Formula  System  Theory  Remark  Thermochemical threshold at 0 K [eV]
the gas-phase dissociative electron attachment e⁻ + GeF4(PH3) → GeF3(PH3)⁻ (as loosely held pieces) + F  -  CCSD(T)//ωB97X-D3(BJ)  not checked against measurements  1.45
gas-phase dissociative electron attachment e⁻ + ScCl2(NEt2) → ScCl(NEt2)⁻ (rearranged) + Cl  -  B2GP-PLYP-D3(BJ)//ωB97X-D3(BJ)  not checked against measurements  4.55
gas-phase dissociative ionization e⁻ + S(NEtMe)2 → S(NEtMe)⁺ + NEtMe + 2 e⁻  -  CCSD(T)//ωB97X-D3(BJ)  not checked against measurements  9.56
formation of [SeH]⁻ together with rearranged [NiPr2]⁺ by electron impact on SeH(NiPr2)(g)  -  ωB97M-V//ωB97X-D3(BJ)  not checked against measurements  4.42
gas-phase dissociative ionization e⁻ + Si(GeH3)(NMe2)3 → Si(NMe2)3 + GeH3⁺ + 2 e⁻  -  PBE0-D3(BJ)//ωB97X-D3(BJ)  not checked against measurements  11.14
gas-phase dissociative electron attachment e⁻ + ScH(iPr)2 → Sc(iPr)2 + H⁻  -  PBE0-D3(BJ)//ωB97X-D3(BJ)  not checked against measurements  2.56
gas-phase DEA pathway of AsCl2(NiPr2) with AsCl2⁻ as the ionic fragment and NiPr2 as the neutral fragment  -  ωB97M-V//ωB97X-D3(BJ)  not checked against measurements; a ground state's spin is unsure  0.78
ion-pair production in the gas phase (e + CoI(CO)3 → Co(CO)3⁺ + I⁻ + e)  -  CCSD(T)//ωB97X-D3(BJ)  not checked against measurements; some of this molecule's thresholds have a large triples correction; a ground state's spin is unsure  6.74
gas-phase dissociative ionization e⁻ + BCl2(SMe) → BCl2 + SMe⁺ (rearranged) + 2 e⁻  -  r²SCAN-D4//ωB97X-D3(BJ)  not checked against measurements  12.21
gas-phase dissociative electron attachment e⁻ + Cu(acac)(NMe3) → Cu(NMe3) + acac⁻  acac: acetylacetonato  B2GP-PLYP-D3(BJ)//ωB97X-D3(BJ)  not checked against measurements  1.46
the gas-phase dissociative electron attachment e⁻ + SeMe(OtBu) → Se(OtBu) + CH3⁻  -  PBE0-D3(BJ)//ωB97X-D3(BJ)  not checked against measurements  2.55
the gas-phase dissociative electron attachment e⁻ + YCl3(thf) → YCl3⁻ + THF  thf: tetrahydrofuran  r²SCAN-D4//ωB97X-D3(BJ)  not checked against measurements  -0.03
gas-phase ion-pair formation e⁻ + SbMe2(NHtBu) → SbMe(NHtBu)⁺ + CH3⁻ + e⁻  -  B2GP-PLYP-D3(BJ)//ωB97X-D3(BJ)  not checked against measurements  8.68
the gas-phase dissociative ionization e⁻ + SbMe2(NHtBu) → SbMe2⁺ + NHtBu + 2 e⁻  -  B2GP-PLYP-D3(BJ)//ωB97X-D3(BJ)  not checked against measurements  10.03
TaCl3(NiPr2)⁻ formation by electron attachment to gas-phase TaCl4(NiPr2) with loss of a neutral chlorine atom  -  ωB97M-V//ωB97X-D3(BJ)  not checked against measurements; a ground state's spin is unsure; spin-contaminated  2.47
the gas-phase dissociative ionization e⁻ + GeCl4(NH3) → GeCl3(NH3) + Cl⁺ + 2 e⁻  -  CCSD(T)//ωB97X-D3(BJ)  not checked against measurements  16.35
gas-phase dissociative electron attachment e⁻ + AsH2(hmds) → AsH(hmds)⁻ + H  hmds: bis(trimethylsilyl)amido  B2GP-PLYP-D3(BJ)//ωB97X-D3(BJ)  not checked against measurements  1.50
gas-phase dissociative ionization Pd(OH)(Me-amd) + e⁻ → Pd(OH) + Me-amd⁺ (rearranged) + 2 e⁻  Me-amd: N,N'-dimethylacetamidinato  PBE0-D3(BJ)//ωB97X-D3(BJ)  not checked against measurements  10.91
gas-phase ion-pair formation e⁻ + NbCl5(NHMe2) → NbCl5⁻ + HNMe2⁺ + e⁻  -  ωB97M-V//ωB97X-D3(BJ)  not checked against measurements  6.00
gas-phase dissociative ionization e⁻ + ZnH(SMe) → ZnH + SMe⁺ (rearranged) + 2 e⁻  -  CCSD(T)//ωB97X-D3(BJ)  not checked against measurements  11.34
gas-phase ion-pair formation e⁻ + BH(iPr)2 → BH(iPr)⁺ (rearranged) + iPr⁻ + e⁻  -  B2GP-PLYP-D3(BJ)//ωB97X-D3(BJ)  not checked against measurements  11.02
dissociative electron attachment to gas-phase ZrCl3(NCO) yielding Cl⁻ and ZrCl2(NCO)  -  CCSD(T)//ωB97X-D3(BJ)  not checked against measurements  1.42
gas-phase dissociative electron attachment e⁻ + Ge(OEt)2 → Ge(OEt)⁻ + OEt  -  CCSD(T)//ωB97X-D3(BJ)  not checked against measurements; a structure keeps a stray imaginary mode  3.36
gas-phase dissociative electron attachment e⁻ + NbHEt4 → NbHEt3 + C2H5⁻  -  r²SCAN-D4//ωB97X-D3(BJ)  not checked against measurements  2.23